Computed values

formula  symmetry  system  functional  remark  result
cubic Fe₃Ir  Fm3̄m, cubic  neutral Fe-site vacancy (V(Fe)) (next to 8 Fe), 32-atom cell, Ir-rich growth conditions  r²SCAN  -  ΔE_f 1.54 eV
Cu7BiO12  Im-3  neutral Bi-on-Cu antisite (6-fold site), 40-atom cell, from the pure elements  r²SCAN+D3(BJ)  -  ΔE_f -0.78 eV
monoclinic Sc₃NiZn₂  C2/m, monoclinic  substitutional Pd on the Ni site (Pd(Ni)), substituted fraction x = 1/4  r²SCAN  -  N(E) within ~0.4 eV of E_F 0.663 states/eV per atom
monoclinic Nb₅V (010) surface  C2/m, monoclinic  thickness t = 6.8 Å  HSE  doubtful  N(E) within ~0.2 eV of E_F 0.949 states/eV per atom
Sc3C2  P-3m1  neutral Sc vacancy (3-fold site), 35-atom cell, C-rich  HSE  doubtful: it includes the strain energy of another functional's geometry  ΔE_f 4.61 eV
orthorhombic Ta₄NbMo₃  Pmmm, orthorhombic  -  r²SCAN+SOC  -  N(E) within ~0.4 eV of E_F 0.907 states/eV per atom
tetragonal ordered Ta₀.₇₅Nb₀.₂₅Co₂  P4̄m2, tetragonal  neutral Ta-site vacancy (V(Ta)) (next to 12 Co and 4 Ta), 24-atom host supercell, chemical potentials taken from the elemental phases  r²SCAN  -  ΔE_f 2.57 eV
tetragonal Pt₁₂Co₂Ni  I4/m, tetragonal  -  r²SCAN  -  V/N 14.7 Å³ per atom
Sc3Cu2Ga3  Cmcm  Ge substituting for Ga (10-fold site), 1 in 18  GGA-PBEsol  -  N(E) within ~0.4 eV of E_F 0.657 states/eV per atom
PoHgSe2  C2/m  sheet, 1 layer  r²SCAN+D3(BJ)  -  VBM depth below vacuum 5.69 eV
tetragonal Pd₄Ag₃Ga (100) surface  I4/mmm, tetragonal  thickness t = 6.2 Å  HSE  -  N(E) within ~0.2 eV of E_F 0.206 states/eV per atom
rhombohedral Ag₃Cu₂Al₃  R3m, rhombohedral  substitutional Zn on the Al site (Zn(Al)) (next to 9 Al and 3 Cu), substituted fraction x = 1/12  r²SCAN  -  substitutional energy 0.25 eV
rhombohedral Cu₆Al (112̄0) surface  R3̄m, rhombohedral  thickness t = 6.5 Å  r²SCAN+D3(BJ)-ATM  doubtful  N(E) within ~0.2 eV of E_F 0.191 states/eV per atom
trigonal RbScHgBr₆ (112̄0) surface  P312, trigonal  thickness t = 10.6 Å  r²SCAN  -  electron affinity χ 4.72 eV
orthorhombic Ta₂TiC₃  Pmmm, orthorhombic  substitutional N on the C site (N(C)) (site 2 of 4), 16.7% N substitution  GGA-PBEsol  -  N(E) within ~0.4 eV of E_F 0.329 states/eV per atom
tetragonal ScPd₇Ga₂  I4/mmm, tetragonal  -  GGA-PBEsol  -  V/N 15.7 Å³ per atom